Simulation summary

Ru2NiGe2 [I4mm] by MACE-MPA-0 (machine-learned potential) => shear modulus (Hill average) 74.73 GPa, Young's modulus (Hill average) 201.3 GPa, elastic constant C11 304.0 GPa, elastic constant C12 157.1 GPa, elastic constant C13 173.4 GPa, elastic constant C33 367.2 GPa
LaPd6Sb [P4/mmm] by WC => density of states within about 0.2 eV of the Fermi level 0.321 states/eV per atom